Computed values

compound; space group; method; remark; highest-frequency Γ mode without LO–TO splitting [1/cm]
Ca2CdI6; P-31m; rVV10; without LO-TO splitting; 193
HgGaTeI; P3m1; rVV10; without LO-TO splitting; 230
MnPt2Al; P4/mmm; r²SCAN; "not the ground state; without LO-TO splitting"; 351
ordered InTe0.4Se0.4S0.2; R3m; SevenNet-l3i5 (machine-learned potential); without LO-TO splitting; 132
Sc5ZrN6; C2/m; PBEsol; without LO-TO splitting; 632
GaAl2As3; Cmc2_1; PBEsol; without LO-TO splitting; 355
ScSiSe3; R-3; MACE-MPA-0+D3(BJ) (machine-learned potential); without LO-TO splitting; 563
Ta5RhPt4; P4/mmm; MACE-MPA-0 (machine-learned potential); without LO-TO splitting; 175
MnFe3PtPd; Pmm2; PET-OMat-S (machine-learned potential); without LO-TO splitting; 252
ScHfN2; R-3m; PBEsol; without LO-TO splitting; 593
PdAu4Al; Amm2; EAM (force field); without LO-TO splitting; 221
Ti5MoMn6; Immm; PBEsol; without LO-TO splitting; 334
BiGaO3; P21/c; SevenNet-0 (machine-learned potential); without LO-TO splitting; 582
Sc3In2Te6; C2/m; PET-OMat-S (machine-learned potential); without LO-TO splitting; 233
La2GaTe; R-3m; MACE-MPA-0 (machine-learned potential); without LO-TO splitting; 122
WCo2Pt; I-4m2; SevenNet-l3i5 (machine-learned potential); without LO-TO splitting; 232
ZrCu2Sn; P6_3/mmc; PBEsol; without LO-TO splitting; 216
La9Ga4; I4/m; PBEsol; without LO-TO splitting; 147
MnFe4; I4/mmm; PET-OMat-S (machine-learned potential); without LO-TO splitting; 288
Ni2PtF8; C2/m; MACE-MPA-0 (machine-learned potential); "not the ground state; without LO-TO splitting"; 612
YScCSe; R3m; PET-OMat-S (machine-learned potential); without LO-TO splitting; 460
CaZrIr2Al; I-4m2; PBEsol; without LO-TO splitting; 320
Sr4Mg5La; P4/mmm; PBEsol; without LO-TO splitting; 183
BaPt2As; I-42d; PET-OMAD-S (machine-learned potential); without LO-TO splitting; 331